DFT results

α-cristobalite SiO2(101) with 4.9 single silanols per nm², band of the O-H stretch of weakly hydrogen-bonded OH bonded to Si (the 3rd highest in wavenumber of 3 such; one mode per cell) at the reacting site after the step Zr-O-H* + HfCl4 → Zr-O-HfCl3* + HCl (earlier: ZrCl4 binds at O-H and loses Cl as HCl, then H2O replaces the grafted group's Cl with OH, releasing HCl (three times)), 1.6 nm² cell by r²SCAN+rVV10 (remark: the product may have lower forms) → average bond length for the stretching mode 0.971 Å, Cartesian interatomic force constant along the bond 45.2 eV/Å², hydrogen-bonded H···Cl separation 2.37 Å